Calculated properties

crystal	case	functional	remark	result
bare Rh(111)	MoO2Cl2 adsorbed on a full inhibitor layer of (dimethylamino)trimethylsilane (bound by SiMe3(NMe2) → SiC5H14N* + ½ H2; 2.0 per nm²), 0.99 nm² cell	r²SCAN+rVV10	not checked against measurements; r2SCAN+rVV10's magnetism here may be an artefact	molecular adsorption energy (negative if bound) -2.12 eV
amorphous HfO2 with 6.7 F per nm²	reaction HfCp(NMe2)3 → Hf(C5H5)(NMe2)2* + NMe2* (HfCp(NMe2)3 = (cyclopentadienyl)tris(dimethylamido)hafnium), 1.19 nm² cell, gas at 10 Pa	transition-state theory on ωB97M-V//r²SCAN+rVV10	r2SCAN+rVV10 missed its lab check on sticking probabilities; a higher saddle may lie on the way; no saddle was found; one patch of a glass that a learned potential made; the product can fall back, so it assumes a further step that takes 1 s; the slab has a lower form	log10 of the net rate per site in s⁻¹, ignoring competing reactions (150 °C) 4.1; log10 of the net rate per site in s⁻¹, ignoring competing reactions (250 °C) 4.1; log10 of the net rate per site in s⁻¹, ignoring competing reactions (350 °C) 3.2; log10 of the net rate per site in s⁻¹, ignoring competing reactions (450 °C) 0.5
amorphous SiO2 with 4.1 OH/nm²	reaction O-H* + Y(MeCp)3 → O-Y(MeCp)2* + MeCpH (Y(MeCp)3 = tris(methylcyclopentadienyl)yttrium), supercell area of 1.45 nm²	r²SCAN+rVV10	one patch of a glass that a learned potential made; the slab has a lower form	H-C distance at the transition state (a bond that the reaction forms) 1.40 Å; Y-O distance at the transition state (a bond that the reaction forms) 2.34 Å; O-H distance at the transition state (a bond that the reaction breaks) 1.23 Å; Y-C distance at the transition state (a bond that the reaction breaks, shortest of 5) 2.76 Å; Y-C distance at the transition state (a bond that the reaction breaks, longest of 5) 3.17 Å; lower bound on the transition state's imaginary frequency 1019 cm-1
bare copper(111)	reaction Ru(EtCp)(dmpd) → C14H19Ru* + H* (by C-H scission; Ru(EtCp)(dmpd) = (2,4-dimethylpentadienyl)(ethylcyclopentadienyl)ruthenium) at a full inhibitor layer of acetylacetone (enol) (bound by Hacac → C5H7O2* + ½ H2; 2.7 per nm²), supercell area of 1.48 nm²	optB88-vdW//r²SCAN+rVV10	not checked against measurements; an unconfirmed saddle; the inhibitors move aside, over an unknown barrier	transition-state energy (relative to the separated reactants) 1.54 eV; activation barrier (from the adsorbed state) 2.35 eV; shift of the transition-state energy by the inhibitor (inhibited less uninhibited surface, each at its best site) 1.35 eV
amorphous MoO3 surface bearing 4.1 OH groups per square nanometer, a model of the native oxide on Mo metal	reaction O-H* + MoO2Cl2 → O-MoO2Cl* + HCl at a full inhibitor layer of acetic acid (bound by AcOH + OH* → C2H3O2* + H2O; 4.1 per nm²), less one molecule per cell,, surface cell area 1.46 nm², p = 10 Pa	transition-state theory on optB88-vdW//r²SCAN+rVV10	not checked against measurements; a structure isn't fully relaxed; from a constrained structure, not a true saddle; one patch of a glass that a learned potential made; the reference layer relaxed to a lower form; with estimated vibrations	Arrhenius activation energy of the reaction from the adsorbed state (400 °C) 0.39 eV; log10 of the rate constant of the reaction from the adsorbed state in s⁻¹ (400 °C) 10.3; log10 of the reaction probability per collision (400 °C) -3.0
β-Si3N4(0001) with 6.0 OH and 6.0 NH per nm², carrying the product of O-H* + Ru(EtCp)(NC4H4) → O-Ru(EtCp)* + pyrrole	H2 adsorbed, 1.50 nm² cell	transition-state theory on r²SCAN+rVV10	not checked against measurements; the slab has a lower form	Arrhenius activation energy of molecular desorption (250 °C) 0.52 eV; log10 of the prefactor of molecular desorption in s⁻¹ (250 °C) 15.3; log10 of the rate constant of molecular desorption in s⁻¹ (150 °C) 9.0; log10 of the rate constant of molecular desorption in s⁻¹ (250 °C) 10.2; log10 of the rate constant of molecular desorption in s⁻¹ (350 °C) 11.0; log10 of the rate constant of molecular desorption in s⁻¹ (450 °C) 11.6
bare tungsten(110)	MoF6 adsorbed on a full inhibitor layer of ethanol (bound by EtOH → C2H5O* + ½ H2; 6.7 per nm²), supercell area of 1.48 nm²	transition-state theory on rev-vdW-DF2//r²SCAN+rVV10	not checked against measurements; it binds more strongly between the inhibitors; the adsorbed precursor is ionized, so this holds only at about one per cell; with estimated vibrations	Arrhenius activation energy of molecular desorption (400 °C) 1.44 eV; log10 of the rate constant of molecular desorption in s⁻¹ (250 °C) 1.4; log10 of the rate constant of molecular desorption in s⁻¹ (400 °C) 4.5; log10 of the rate constant of molecular desorption in s⁻¹ (550 °C) 6.5
OH-covered wurtzite CoO(0001) (5.7 bridging OH/nm²) as a model for the native oxide on Co	trimethoxy(propyl)silane adsorbed, supercell area of 1.40 nm²	r²SCAN+rVV10	includes a rearrangement of the surface	shortest distance from the molecule's Si to the surface's O 1.70 Å; shortest distance from the molecule's O to the surface's Co 2.07 Å; shortest distance from the molecule's O to the surface's H 1.80 Å; elongation of the molecule's most stretched Si-O bond on adsorption 13 %; net Bader charge of the adsorbed molecule 0.04 e
model native oxide of W (amorphous WO3, 4.1 OH per nm²) bearing O-MoOCl3* from O-H* + MoOCl4 → O-MoOCl3* + HCl	reaction MoOCl3* + H2 → MoHOCl2* + HCl, surface cell area 1.46 nm², p = 10 Pa	transition-state theory on r²SCAN+rVV10	not checked against measurements; one patch of a glass that a learned potential made; the precursor's own reaction is doubtful; the reference surface relaxed to a lower form	log10 of the rate constant of desorption of the gaseous product in s⁻¹ (250 °C) 11.9; log10 of the reaction probability per collision (250 °C) -14.7
uncovered cubic TaN(100) in a distorted form	reaction pyridine → C5H4N* + H* (by C-H scission, on the surface's metal atoms), supercell area of 1.54 nm²	optB88-vdW//r²SCAN+rVV10	not checked against measurements; a structure isn't fully relaxed; its electronic state is in doubt; the ideal slab's distortion is peculiar to this cell	reaction energy (from the separated reactants to the adsorbed products, with the surface annealed) -2.42 eV
hydroxylated wurtzite ZnO(0001) (5.6 bridging OH/nm²)	reaction O-H* + Ru(EtCp)2 → O-Ru(EtCp)* + EtCpH (Ru(EtCp)2 = bis(ethylcyclopentadienyl)ruthenium), supercell area of 1.08 nm²	optB88-vdW//r²SCAN+rVV10	r2SCAN+rVV10 missed its lab check on barriers; a higher saddle may lie on the way; the polar slab has an unscreened field	activation barrier (from the adsorbed state) 1.80 eV; transition-state energy (relative to the separated reactants) 0.60 eV
bare W2N(001) (tetragonal, β-Mo2N-type)	reaction Hf(NMe2)4 → C8H23HfN4* + H* (by C-H scission, on the surface's metal atoms; Hf(NMe2)4 = tetrakis(dimethylamido)hafnium), surface cell area 1.46 nm², p = 10 Pa	transition-state theory on r²SCAN+rVV10	this method missed its lab check on sticking probabilities; the slab has a lower form	Arrhenius activation energy of the reaction from the adsorbed state (250 °C) 0.40 eV; log10 of the prefactor of the reaction from the adsorbed state in s⁻¹ (250 °C) 13.3; log10 of the rate constant of the reaction from the adsorbed state in s⁻¹ (250 °C) 9.4; log10 of the reaction probability per collision (250 °C) 0.0
bare TiN(100)	reaction [C6H6N]* + SiH3(NSi2H6) → NSi2H6* + [C6H6N]SiH3 at a full inhibitor layer of aniline (bound by aniline → C6H6N* + ½ H2; 4.5 per nm²), 1.78 nm² cell	rev-vdW-DF2//r²SCAN+rVV10	not checked against measurements; other bonds change too	reaction energy (from the separated reactants to the adsorbed products) 2.20 eV; reaction energy (from the separated reactants to the separated products) 0.86 eV
bare Co(0001)	reaction Ru(EtCp)(NC4H4) → Ru(EtCp)* + NC4H4* (Ru(EtCp)(NC4H4) = (ethylcyclopentadienyl)(pyrrolyl)ruthenium), 0.84 nm² cell, gas at 10 Pa	transition-state theory on r²SCAN+rVV10	this method missed its lab check on sticking probabilities; crowded by its periodic images; from a constrained structure, not a true saddle; the adsorbed molecule has a nearly broken bond; with estimated vibrations	log10 of the prefactor of the reaction from the adsorbed state in s⁻¹ (250 °C) 12.9; log10 of the rate constant of the reaction from the adsorbed state in s⁻¹ (250 °C) 6.0
amorphous TiO2 with 4.1 OH groups per square nanometer and the Mo(C6H6) adsorbate left when Mo(C6H6)2 reacts and C6H6 leaves	reaction Mo(C6H6)* + H2 → Mo(H2)* + C6H6 (with the co-reactant's H-H bond parted), supercell area of 1.46 nm²	r²SCAN+rVV10	one patch of a glass that a learned potential made; the precursor's own reaction is doubtful	Bader charge of the reacting Mo atom at the transition state 1.51 e
bare Pt(111)	reaction [C4H9S]* + MoCl5 → Cl* + [C4H9S]MoCl4 at a full inhibitor layer of butanethiol (bound by BuSH → C4H9S* + ½ H2; 5.4 per nm²), 1.67 nm² cell	rev-vdW-DF2//r²SCAN+rVV10	not checked against measurements; its electronic state is in doubt	reaction energy (from the separated reactants to the adsorbed products) -0.79 eV